amorphous InGaZnO4 (cooled at 270 K/ps), Ga atom (bonded to 5 O at 1.92 to 1.98 Å), defect-free, quenched sample 7
functional: DFT-r2SCAN
remark: such values missed their lab check; a learned potential made the glass
nuclear quadrupole coupling constant C_Q of ⁷¹Ga: 13.2 MHz
asymmetry parameter of the nuclear quadrupole interaction: 0.57